WCuRu3 (space group Cm); r2SCAN; calculated energy band gap 0.00 eV